Simulation summary

| Crystal | System | Method | Remark | Result |
|---|---|---|---|---|
| freestanding (011)-oriented Hf0.5Zr0.5O2 thin film 12 cation layers thick, cut from the ferroelectric orthorhombic Pca2_1 phase | polarization along c, alternating Hf and Zr planes, 1 F⁻ adsorbed on the positive surface and as many O replaced by F on the negative surface per 37 Å² cell | PBEsol on r²SCAN+rVV10 geometries | not checked against measurements; the bare film is only metastable | E(modified film + released H2O) − E(bare film + consumed HF), per pair of charges added to the faces -4.676 eV |
| freestanding (001)-oriented ZrO2 thin film 6 cation layers thick, cut from the ferroelectric orthorhombic Pca2_1 phase | polar axis c, with 2 × (O added as a peroxide) on each face per 27 Å² cell, faces named by its polarization as cut | r²SCAN on r²SCAN+rVV10 geometries | not checked against measurements; the film left that phase as it relaxed, and what it became depends on the search; rough, as the bare film leaves this phase | peroxide formation energy per added O, referenced to the clean slab and O2 (negative = exothermic) 0.324 eV |
| freestanding (011)-oriented HfO2 thin film 8 cation layers thick, cut from the ferroelectric orthorhombic Pca2_1 phase | polar axis ∥ c, double-sided HCl adsorption at 1 per 37 Å² per face | LDA on r²SCAN+rVV10 geometries | not checked against measurements; includes the effect of the field from its faces' net charge; the bare film is only metastable; it may have no barrier to the lower form; only metastable | adsorption energy per HCl relative to the bare film (negative if favorable) -2.526 eV |